Calculated properties

Ni2La2Se in R-3m, no. 166 | r²SCAN+rVV10 | magnetic moment per atom 0.08 Bohr magnetons per atom
Cu2NaP in Cmcm, no. 63 | PBEsol | magnetic moment per atom 0.00 Bohr magnetons per atom
TcWNa2O6 in P-1, no. 2 | r²SCAN+U | magnetic moment per atom 0.00 Bohr magnetons per atom
AuAgI2 in P42/m, no. 84 | HSE06 | magnetic moment per atom 0.00 Bohr magnetons per atom